* α-cristobalite SiO2(101) surface with 4.9 single silanol groups per nm², band of the O-H stretch of OH bonded to Si (one mode per cell) at the reacting site after the step O-HfI3* + H2S → O-HfI2(SH)* + HI (earlier: HfI4 binds at O-H and loses I as HI), slab model with a cell area of 1.6 nm²: rev-vdW-DF2 (remark: the product may have lower forms) mean length of the stretching bonds 0.973 Å